Calculated properties

PBE0-D3(BJ)/SMD//B3LYP-D4 with no outer waters gives the ligand exchange reaction [Hg(H<sub>2</sub>O)<sub>6</sub>]²⁺ + C<sub>6</sub>H<sub>5</sub>N<sub>3</sub> → [Hg(C<sub>6</sub>H<sub>5</sub>N<sub>3</sub>)(H<sub>2</sub>O)<sub>5</sub>]²⁺ + H<sub>2</sub>O in water (ligand, in any protonation state: benzotriazole) (remark: the same calculation in ωB97M-V/SMD missed its lab check; the method's mean absolute error on like measurements is 10.0 log units) a log K for binding at 25 °C of 3.4.
r2SCAN-D4/SMD//B3LYP-D4 with no outer waters gives the reaction [Fe(C<sub>3</sub>H<sub>2</sub>O<sub>4</sub>)<sub>2</sub>(H<sub>2</sub>O)<sub>2</sub>]⁻(aq) + C<sub>3</sub>H<sub>2</sub>O<sub>4</sub>²⁻(aq) ⇌ [Fe(C<sub>3</sub>H<sub>2</sub>O<sub>4</sub>)<sub>3</sub>]³⁻(aq) + 2 H<sub>2</sub>O (ligand, in any protonation state: malonate) (remark: the same calculation in ωB97M-V/SMD missed its lab check; the method's mean absolute error on like measurements is 10.1 log units) a log K for binding at 25 °C of 12.9.
r2SCAN-D4/SMD//B3LYP-D4 with 12 explicit outer waters gives the binding equilibrium C<sub>6</sub>H<sub>6</sub>NO<sub>6</sub>³⁻ + [Co(H<sub>2</sub>O)<sub>6</sub>]²⁺ ⇄ [Co(C<sub>6</sub>H<sub>6</sub>NO<sub>6</sub>)(H<sub>2</sub>O)<sub>2</sub>]⁻ + 4 H<sub>2</sub>O (aqueous) (ligand, in any protonation state: nitrilotriacetate) (remark: the same calculation in ωB97M-V/SMD missed its lab check; the method's mean absolute error on like measurements is 2.9 log units) a log K for binding at 25 °C of 19.6.
ωB97M-V/SMD//B3LYP-D4 with 12 explicit outer waters predicts that the aqueous-phase ligand exchange [Cu(C<sub>5</sub>H<sub>7</sub>O<sub>2</sub>)(H<sub>2</sub>O)<sub>4</sub>]⁺ + C<sub>5</sub>H<sub>7</sub>O<sub>2</sub>⁻ → [Cu(C<sub>5</sub>H<sub>7</sub>O<sub>2</sub>)<sub>2</sub>(H<sub>2</sub>O)] + 3 H<sub>2</sub>O (ligand, in any protonation state: acetylacetonate) (remark: this method missed its lab check; the method's mean absolute error on like measurements is 2.5 log units) has a log K for binding at 25 °C of 9.4 and a standard free energy of reaction (ΔG°_r, 25 °C) of -53.7 kJ/mol.
ωB97M-V/SMD//B3LYP-D4 with 12 explicit outer waters plus a DLPNO-CCSD(T) correction found without them gives the aqueous equilibrium [Rh(H2O)6]³⁺ + SO4²⁻ ⇌ [Rh(SO4)(H2O)5]⁺ + H2O (ligand, in any protonation state: sulfate) (remark: the same calculation in ωB97M-V/SMD missed its lab check; the method's mean absolute error on like measurements is 2.3 log units) a log K for binding at 25 °C of 9.9.
r2SCAN-D4/SMD//B3LYP-D4 with no outer waters gives the aqueous-phase ligand exchange [Zn(C<sub>5</sub>H<sub>7</sub>O<sub>2</sub>)(H<sub>2</sub>O)<sub>4</sub>]⁺ + C<sub>5</sub>H<sub>7</sub>O<sub>2</sub>⁻ → [Zn(C<sub>5</sub>H<sub>7</sub>O<sub>2</sub>)<sub>2</sub>(H<sub>2</sub>O)<sub>2</sub>] + 2 H<sub>2</sub>O (ligand, in any protonation state: acetylacetonate) (remark: the same calculation in ωB97M-V/SMD missed its lab check; the method's mean absolute error on like measurements is 10.1 log units) a log K for binding at 25 °C of 11.1.
ωB97M-V/SMD//B3LYP-D4 with no outer waters gives the aqueous equilibrium [V(H2O)6]³⁺ + C2H4NO2⁻ ⇌ [V(C2H5NO2)(OH)(H2O)4]²⁺ + H2O (ligand, in any protonation state: glycinate) (remark: this method missed its lab check; the method's mean absolute error on like measurements is 9.3 log units) a log K for binding at 25 °C of 22.6 and a standard free energy of reaction (ΔG°_r, 25 °C) of -129.2 kJ/mol.
r2SCAN-D4/SMD//B3LYP-D4 with no outer waters predicts that the complexation of [Cr(SO<sub>4</sub>)(H<sub>2</sub>O)<sub>5</sub>]⁺ by SO<sub>4</sub>²⁻ in aqueous solution, forming [Cr(SO<sub>4</sub>)<sub>2</sub>(H<sub>2</sub>O)<sub>4</sub>]⁻ and releasing H<sub>2</sub>O (ligand, in any protonation state: sulfate) (remark: the same calculation in ωB97M-V/SMD missed its lab check; the method's mean absolute error on like measurements is 10.1 log units) has a log K for binding at 25 °C of 16.1.
ωB97M-V/SMD//B3LYP-D4 with 12 explicit outer waters plus a DLPNO-CCSD(T) correction found without them predicts that [Rh(H<sub>2</sub>O)<sub>6</sub>]³⁺ + C<sub>3</sub>H<sub>3</sub>N<sub>2</sub>⁻ ⇌ [Rh(C<sub>3</sub>H<sub>4</sub>N<sub>2</sub>)(OH)(H<sub>2</sub>O)<sub>4</sub>]²⁺ + H<sub>2</sub>O in water (ligand, in any protonation state: imidazole) (remark: the same calculation in ωB97M-V/SMD missed its lab check; the method's mean absolute error on like measurements is 2.3 log units) has a log K for binding at 25 °C of 26.3.
PBE0-D3(BJ)/SMD//B3LYP-D4 with no outer waters gives the complex formation step Ba(H<sub>2</sub>O)<sub>9</sub>²⁺ + Cl⁻ ⇄ BaCl(H<sub>2</sub>O)<sub>7</sub>⁺ + 2 H<sub>2</sub>O in aqueous medium (remark: the same calculation in ωB97M-V/SMD missed its lab check; the method's mean absolute error on like measurements is 10.0 log units) a log K for binding at 25 °C of 6.2.
LC-ωPBE-D3(BJ)/SMD//B3LYP-D4 with no outer waters gives the aqueous equilibrium [Cu(H2O)4]⁺ + C5H10NO2S⁻ ⇌ [Cu(C5H10NO2S)(H2O)2] + 2 H2O (ligand, in any protonation state: L-methioninate) (remark: the same calculation in ωB97M-V/SMD missed its lab check; the method's mean absolute error on like measurements is 10.4 log units) a log K for binding at 25 °C of 17.0.
ωB97M-V/C-PCM//B3LYP-D4 with no outer waters predicts that the aqueous equilibrium [VO(H2O)5]²⁺ + C5H7O2⁻ ⇌ [VO(C5H7O2)(H2O)3]⁺ + 2 H2O (ligand, in any protonation state: acetylacetonate) (remark: the same calculation in ωB97M-V/SMD missed its lab check) has a log K for binding at 25 °C of 30.6.
LC-ωPBE-D3(BJ)/SMD//B3LYP-D4 with no outer waters gives [Cu(C<sub>6</sub>H<sub>4</sub>N<sub>3</sub>)(H<sub>2</sub>O)](aq) + C<sub>6</sub>H<sub>4</sub>N<sub>3</sub>⁻(aq) ⇌ [Cu(C<sub>6</sub>H<sub>4</sub>N<sub>3</sub>)<sub>2</sub>]⁻(aq) + H<sub>2</sub>O (ligand, in any protonation state: benzotriazole) (remark: the same calculation in ωB97M-V/SMD missed its lab check; the method's mean absolute error on like measurements is 10.4 log units) a log K for binding at 25 °C of 10.8.
r2SCAN-D4/SMD//B3LYP-D4 with 12 explicit outer waters predicts that the complex formation equilibrium [Fe(H<sub>2</sub>O)<sub>6</sub>]³⁺ + C<sub>5</sub>H<sub>7</sub>NO<sub>4</sub>²⁻ ⇄ [Fe(C<sub>5</sub>H<sub>8</sub>NO<sub>4</sub>)(OH)(H<sub>2</sub>O)<sub>3</sub>]⁺ + 2 H<sub>2</sub>O in aqueous medium (ligand, in any protonation state: L-glutamate) (remark: the same calculation in ωB97M-V/SMD missed its lab check; the method's mean absolute error on like measurements is 2.9 log units) has a log K for binding at 25 °C of 14.0.
ωB97M-V/SMD//B3LYP-D4 with no outer waters predicts that the reaction [Al(C<sub>6</sub>H<sub>4</sub>O<sub>2</sub>)<sub>2</sub>(H<sub>2</sub>O)<sub>2</sub>]⁻(aq) + C<sub>6</sub>H<sub>4</sub>O<sub>2</sub>²⁻(aq) ⇌ [Al(C<sub>6</sub>H<sub>4</sub>O<sub>2</sub>)<sub>3</sub>]³⁻(aq) + 2 H<sub>2</sub>O (ligand, in any protonation state: catecholate) (remark: this method missed its lab check; the method's mean absolute error on like measurements is 9.3 log units) has a log K for binding at 25 °C of 21.3 and a standard free energy of reaction (ΔG°_r, 25 °C) of -121.4 kJ/mol.
ωB97M-V/C-PCM//B3LYP-D4 with no outer waters predicts that [Ag(C<sub>2</sub>H<sub>2</sub>N<sub>3</sub>)(H<sub>2</sub>O)](aq) + C<sub>2</sub>H<sub>2</sub>N<sub>3</sub>⁻(aq) ⇌ [Ag(C<sub>2</sub>H<sub>2</sub>N<sub>3</sub>)<sub>2</sub>]⁻(aq) + H<sub>2</sub>O (ligand, in any protonation state: 1,2,4-triazole) (remark: the same calculation in ωB97M-V/SMD missed its lab check) has a log K for binding at 25 °C of 11.0.